rev-vdW-DF2 gives the fragmentation of cyclo[C(CH2CH3)(SiH3)CHCHCHCH] into ethylcyclopentadienyl and SiH3 (all species adsorbed) on the Ru/Si-terminated (110) plane of RuSi in its CsCl-type phase (remark: it probably has a faster way to split) a carbon-silicon distance in the activated complex (bond being broken) of 2.87 Å, an abs(ν_imag) at the TS, rigid slab of 164 cm^-1, a net QTAIM charge on the adsorbate in the transition state of 0.14 e and a change in forward activation energy on including zero-point energy of -0.08 eV.